First-principles data

HSE predicts that the (110) surface plane of Ta₃MoSi₂ (Fmm2, #42) (d_slab = 4.3 Å) (remark: doubtful: it includes the strain energy of another functional's geometry) has a surface energy σ of 2.4 J m-2.